Simulation summary

When Li3ScRh2O6 [C2/m, #12] is calculated with DFT-r2SCAN, the shear modulus is 60.7 GPa, the Young's modulus is 157 GPa, the Poisson ratio is 0.29, the density is 5.35 g/cm³, the hydrostatic bulk modulus is 122 GPa and the universal anisotropy index is 0.84.
We ran r2SCAN+rVV10 on BaAgP [P213] and found that its shear modulus is 16.7 GPa, its Young's modulus is 44.7 GPa, its Poisson ratio is 0.34, its density is 5.77 g/cm³, its hydrostatic bulk modulus is 46.3 GPa and its universal anisotropy index is 1.9.
We ran DFT-r2SCAN on Sc2W3O12 [Pbcn] and found that its shear modulus is 25.0 GPa, its Young's modulus is 60.6 GPa, its Poisson ratio is 0.21, its density is 4.43 g/cm³, its hydrostatic bulk modulus is 31.6 GPa and its universal anisotropy index is 0.90. Experimentally, it has a density of 4440 kg/m³.
When Ca4Zn2In [R-3m, #166] is calculated with DFT-r2SCAN, the shear modulus is 15.0 GPa, the Young's modulus is 38.0 GPa, the Poisson ratio is 0.27, the density is 3.34 g/cm³, the hydrostatic bulk modulus is 27.3 GPa and the universal anisotropy index is 0.64.
When BaMg2Au [Cmcm, #63] is calculated with DFT-r2SCAN, the shear modulus is 17.9 GPa, the Young's modulus is 45.2 GPa, the Poisson ratio is 0.26, the density is 5.58 g/cm³, the hydrostatic bulk modulus is 30.2 GPa and the universal anisotropy index is 0.82.
We ran DFT-r2SCAN on GdTiO3Cl [C2/m, #12] and found that its shear modulus is 42.6 GPa, its Young's modulus is 112 GPa, its Poisson ratio is 0.31, its density is 5.23 g/cm³, its hydrostatic bulk modulus is 94.8 GPa and its universal anisotropy index is 0.50.
We ran DFT-r2SCAN on Ba3YIrO6 [R-3c, #167] and found that its shear modulus is 53.7 GPa, its Young's modulus is 139 GPa, its Poisson ratio is 0.29, its density is 7.37 g/cm³, its hydrostatic bulk modulus is 110 GPa and its universal anisotropy index is 0.25.
We ran DFT-r2SCAN on Mn3Ni [Fm-3m, #225] and found that its shear modulus is 48.7 GPa, its Young's modulus is 128 GPa, its Poisson ratio is 0.31, its density is 6.99 g/cm³, its hydrostatic bulk modulus is 111 GPa and its universal anisotropy index is 6.1.